DFT results

Calculations on hcp Co [P63/mmc] (-0.8% biaxial strain in the (0001) plane) with DFT (r2SCAN) (remark: without LO-TO splitting) yield a highest phonon wavenumber at q = 0 (without LO–TO splitting) of 121 cm^-1.